The (001) surface of VMo11 (space group Immm) (6.6 Å film) was studied in HSE06, where its calculated VBM–CBM gap equals 0.00 eV.
SrHN(001) surface (space group #63) (slab thickness = 10.8 Å) was studied in PBEsol, where its E_vac − E_CBM equals 1.41 eV.
Within vdW-DF3-opt1, Se substituting for Sb (site 2 of 8) in InGa4Al3Sb8 (space group Cm) (1 in 24) is found to have a calculated electronic gap between occupied and empty levels of 0.000 eV.
Within r2SCAN, Cd substituting for Mg (site 3 of 3) in Mg2ZrPt3 (space group P-3m1) (1 in 12) is found to have a ΔE_sub of 0.86 eV.
Within PBEsol, the (100) surface of Mn5Fe2 (space group C2/c) (10.7 Å film) (remark: doubtful) is found to have a work function Φ of 4.02 eV.
Nb2Te (space group #12) was studied in r2SCAN, where its DOS near EF (about ±0.4 eV) equals 0.579 states/eV per atom.
Within r2SCAN+SOC, AgInSn2 (space group P4/mmm) is found to have a formation energy per atom of 0.13 eV/atom.
BaVAs2O8(100) surface (space group #12) (slab thickness = 8.2 Å) was studied in r2SCAN, where its mean nearest-neighbour distance equals 1.751 angstrom, its distance between the top and bottom atomic planes of the slab equals 7.761 angstrom and its separation of the closest pair of atoms equals 1.580 angstrom.